First-principles data

| Crystal | Space group | Functional | Result |
|---|---|---|---|
| Y2Ta2GeSi | P4mm, No. 99 | SOGGA11 | density of states within about 0.2 eV of the Fermi energy 0.998 states/eV per atom |
| L12 TiIr3 | Pm-3m | MS2 | density of states within about 0.2 eV of the Fermi energy 0.659 states/eV per atom; mean magnitude of the group velocity on the Fermi surface 4.796 10⁵ m/s |